A (0 1 0)-oriented surface of PbO (lead monoxide) in P212121, no. 19 (film 8.2 angstroms in thickness) was studied in HISS, where its ionization potential equals 5.29 eV.
Within BLYP, the (1 1 0) PbClBr surface in Pnma, no. 62 (film 3.9 angstroms in thickness) is found to have an ionization potential of 6.72 eV.
the (0 1 0) SrCF surface in C2/m, no. 12 (film 10.2 angstroms in thickness) was studied in HSEsol, where its ionization potential equals 5.39 eV.
A (11-20)-oriented slab of MgCN2 (magnesium cyanamide) (thickness ≈ 8 Å) was studied in r²SCAN, where its ionization potential equals 5.50 eV.